Calculated properties

Crystal	Space group	System	Functional	Density of states within about 0.2 eV of the Fermi energy [states/eV per atom]
ZrAuGa	Pnma	(010) surface, 8.0 Å film	HISS	0.564
Au8Sb	I4/mmm	-	OFR2	0.322